Calculated properties

Compound, Case, Functional, Remark, TS energy vs. gas-phase reactant [eV]
the reaction Ti(N(CH3)2)3(Cp)* → Ti(N(CH3)2)3* + (Cp)* on Si-terminated C54-TiSi2(111) precovered with 7.7 CH3 per nm², 1.82 nm² cell, optB88-vdW//rev-vdW-DF2, "the same calculation in rev-vdW-DF2 missed its lab check on clean surfaces' barriers; the surface itself rearranges; only an estimate, as no saddle converged", 1.22